Calculated properties

Within DFT (r2SCAN), Zr9Mo4B (P63/mmc) is found to have a heat of formation of -0.13 eV/atom. Within r2SCAN+rVV10, harmonic, Sc2SbTe (P6_3/mmc) is found to have an ω_min at cell-doubling q-points (r2SCAN, negative if imaginary) of 40 cm⁻¹, an ω_max(Γ) (r2SCAN, no LO-TO splitting) of 233 cm⁻¹, a minimum optical phonon frequency at q = 0 (r2SCAN, imaginary given as negative) of 75 cm⁻¹, a mean vibrational frequency from the r²SCAN functional of 151 cm⁻¹, a r2SCAN-calculated energy of zero-point motion of 28.1 meV atom⁻¹ and a first phonon band gap edge ratio from r2SCAN (upper/lower, 1 when there is no gap) of 1.21. TiB (Pnma) was studied in DFT (r2SCAN), where its electrical resistivity due to phonon scattering at 300 K along the least resistive direction equals 9.67 μΩ cm. a (0001)-oriented Cr5Se6S2 surface (P-3m1) was studied in DFT (r2SCAN), where its surface formation energy equals 0.53 J/m^2. Hf2CSb (P6_3/mmc) was studied in Meep, on r2SCAN+rVV10, where its contrast for dense lines and spaces on the mask equals 95.0 % and its mask-induced best-focus difference between two pitches equals 6.4 nm. Within r2SCAN+U, ZnNiF5 (C2/c) is found to have a maximum on-site magnetic moment of 0.97 μ_B, a net magnetization of 0.00 T and a FM stabilisation energy against the most favourable competing order of -24 meV per magnetic atom. Within an independent-particle absorption spectrum (r2SCAN, shifted to HSE06's gap), Sb2OS2 (P-1) is found to have a theoretical optical absorption edge minus bandgap of 0.03 eV, a birefringence (λ = 589 nm) of 0.213 and a real refractive index (589 nm) of 3.43. When it is measured, the refractive index is 2.75 (kermesite, at 589 nm, anisotropic crystal). MgHgTe2 (R3m) was studied in DD-RSH-CAM with spin-orbit coupling, where its theoretical E_g equals 1.05 eV. Within r2SCANh, Ga8O5(BO4)(BO3)3 (Cm) is found to have a net magnetic moment μ of 0.00 μB per atom. Within DFT (r2SCAN), Ga2SnTe (I-42d) is found to have an EPC constant λ at a p-type doping level of 0.1 holes/atom (r2SCAN) of 0.61, an ω_log (r2SCAN, 0.1 holes/atom) of 10.1 meV, an anisotropic T_c at a doping of 0.1 holes per atom (r2SCAN) of 2.5 K and a superconducting critical temperature T_c at a hole concentration of 0.1 per atom in r2SCAN of 2.5 K. Ti4CN2 (Cmcm) was studied in Meep, on r2SCAN, where its contrast for dense lines and spaces on the mask equals 95.6 % and its mask-induced best-focus difference between two pitches equals 5.8 nm. Within DFT (r2SCAN), LaMgB5O10 (P2_1/c) is found to have a volumetric mass density of 3.94 g/cm3, a formation energy with respect to competing phases of -17 meV atom⁻¹ and an energy of cohesion of 6.74 eV/atom. Within Boltzmann equation in r2SCAN, Be2SnGeAs4 (I-4) is found to have an off-diagonal fraction κ_OD/κ_L at 300 K (BTE, r2SCAN) of 0.21 %, a r2SCAN Boltzmann-transport lattice thermal conductivity anisotropy (highest/lowest direction) at 300 K of 1.19, a smallest principal value of the lattice thermal conductivity tensor at 300 K from the Boltzmann transport equation with r²SCAN of 26.57 W/(m·K), a r2SCAN average phonon linewidth-to-frequency ratio at 300 K of 0.3 % and a κ_l,avg at T = 300 K (r²SCAN) of 30.01 W/(m·K). AgZnInSe3 (Cm) was studied in r2SCAN+rVV10, where its heat of formation equals -0.59 eV/atom. spinel Cu2GeO4 was studied in r2SCAN+U, where its theoretical Kane energy parameter of the lowest vertical band-to-band transition equals 0.00 eV, its theoretical optical absorption edge minus bandgap equals 0.06 eV, its birefringence (λ = 589 nm) equals 0.488 and its real refractive index (589 nm) equals 2.40. Ir3S8 (R-3) was studied in DFT (r2SCAN), where its maximum on-site magnetic moment equals 0.22 μ_B, its net magnetization equals 0.00 T and its FM stabilisation energy against the most favourable competing order equals -17 meV per magnetic atom. CuGa2AsS2 (I-4m2) (temperature: 300, mass of: Cu, mass: 107.9) was studied in Boltzmann equation in r2SCAN, with Cu's mass set to 107.9, where its relative coherence contribution to the lattice thermal conductivity at 300 K (BTE, r2SCAN, one element's mass changed) equals 1.20 %, its Γ_4ph/Γ_total of heat-carrying phonons at 300 K (r2SCAN, BTE, mass of one element changed) equals 13.6 %, its phonon MFP at 50% κ_L accumulation at 300 K from the r2SCAN BTE with the atomic mass of one element modified equals 124.6 nm, its lattice thermal conductivity along the a axis at 300 K from the Boltzmann transport equation in r2SCAN with the atomic mass of one element changed equals 8.77 W/(m·K), its κ_L along b at 300 K (r2SCAN, phonon BTE, modified mass for one element) equals 8.77 W/(m·K) and its c-axis lattice thermal conductivity at 300 K from the Boltzmann transport equation in r2SCAN with the atomic mass of one element altered equals 5.04 W/(m·K). AlTi2O5 (C2/m) was studied in hybrid DFT (HSE06), where its cell volume per atom equals 10.9 Å^3/atom. V3Re (Fm-3m) was studied in DFT (r2SCAN), where its volumetric mass density equals 10.42 g/cm3, its formation energy with respect to competing phases equals 1 meV atom⁻¹ and its D(E_F) equals 0.95 per eV per atom. Within HSE06, on the structure from r2SCAN, of the electrons alone, at long wavelengths, LiLa2FeO6 (R-3) is found to have a Δn of 0.015 and a refractive index of 2.365. Within DFT (r2SCAN), a (210)-oriented MnP-type RhAs surface is found to have a surface formation energy of 0.90 J/m^2. Within r2SCAN+rVV10, ordered Mg0.5Cd0.5Te (P-4m2) is found to have a K_0 of 40 GPa. ordered Hf0.125Zr0.875 (P-6m2) was studied in isotropic Eliashberg theory in r2SCAN, where its isotropic Eliashberg T_c equals 0.9 K. Within r2SCAN+U, CuZn2(AsO4)2 (P-1) is found to have a Λ_50 (r2SCAN+U phonon BTE, 300 K) of 35.5 nm and a four-phonon contribution to the total scattering rate of heat-carrying phonons at 300 K (BTE, r2SCAN+U) of 7.8 %.